| compound | system | method | remark | result |
|---|---|---|---|---|
| geminal-silanol-terminated α-quartz SiO2(0001) (9.7 OH nm⁻²) | etch step (*O)2Si(OH)2 + H2O(g) + H2O(g) → (*O)Si(OH)3 + *OH + H2O(g) (H2O breaking the Si-O back bond, with a second H2O as the proton's relay), lateral cell size: 1.44 nm² | transition-state theory on HSE06-D3(BJ)//r²SCAN+rVV10 with a ωB97M-V cluster correction | r2SCAN+rVV10 missed its lab check on barriers | log10 of the rate constant in s⁻¹ for passage from the adsorbed state through the TS at 25 °C -22.6; log10 of the rate constant in s⁻¹ for passage from the adsorbed state through the TS at 250 °C -7.9; log10 of the rate constant in s⁻¹ for passage from the adsorbed state through the TS at 600 °C -0.1 |
| clean Si(001)-2×1, with its top layer of Ge | reaction AsH3(g) → AsH2* + H* (dissociative adsorption) at the two atoms of one dimer (bare Ge and bare Ge), 2.36 nm² cell | transition-state theory on rev-vdW-DF2//r²SCAN+rVV10 | r2SCAN+rVV10 missed its lab check on barriers | common logarithm of the rate constant in s⁻¹ for the adsorbed reactant to cross the barrier at 800 °C 9.3; common logarithm of the rate constant in s⁻¹ for the adsorbed reactant to cross the barrier at 1000 °C 9.8 |
| 2×1-reconstructed clean Si(001) | reaction P(SiH3)3(g) → P(SiH3)2* + SiH3* (dissociative adsorption; the two halves go to the two atoms of one dimer) at whichever two nearby dimer atoms give the lowest path (bare Si and bare Si), 2.36 nm² simulation cell | transition-state theory on rev-vdW-DF2//r²SCAN+rVV10 | r2SCAN+rVV10 missed its lab check on barriers; a lower path may exist | common logarithm of the rate constant in s⁻¹ for the adsorbed reactant to cross the barrier at 400 °C 10.1; common logarithm of the rate constant in s⁻¹ for the adsorbed reactant to cross the barrier at 600 °C 10.8; common logarithm of the rate constant in s⁻¹ for the adsorbed reactant to cross the barrier at 800 °C 11.2; common logarithm of the rate constant in s⁻¹ for the adsorbed reactant to cross the barrier at 1000 °C 11.5 |